DFT results

Task: estimate the DD-PBE0 on HSE06 geometries result for a Pt dopant on a Sn site (PtSn) in cassiterite (tin dioxide) (charge +1, spin 1/2, about D2h symmetry, nucleus: Sn with 6 O at 2.06 to 2.11 Å, 3.73 Å from the atom with the most spin, mean of 4 alike) (remark: the isotropic part lacks core polarization).
Answer: isotropic ¹¹⁹Sn hyperfine coupling a 7.57 MHz and axial ¹¹⁹Sn hyperfine coupling b (A∥ = a + 2b) -0.24 MHz